Simulation summary

Crystal & System & Theory & Remark & Average formation energy per adsorbate at a coverage of 4.7 nm⁻², relative to gas-phase SiH$_{4}$ and H$_{2}$ [eV] & Average formation energy per adsorbate at a coverage of 7.1 nm⁻², relative to gas-phase SiH$_{4}$ and H$_{2}$ [eV] & Average formation energy per adsorbate at a coverage of 9.4 nm⁻², relative to gas-phase SiH$_{4}$ and H$_{2}$ [eV] \\
\hline
an adlayer of atomic Si on Co(0001) & 0.85 nm² cell & rev-vdW-DF2 & not checked against measurements; lies above a mixture of thinner and denser layers in rev-vdW-DF2 & -0.79 & -0.84 & -0.86 \\